Computed values

DFT-LDA predicts that Cu2PtAgIr8 (Imm2, #44) (remark: doubtful: it includes the strain energy of another functional's geometry) has an energy of mixing from Ir4AgCu and Ir4PtCu in the Amm2 structure of -1.204 meV/atom.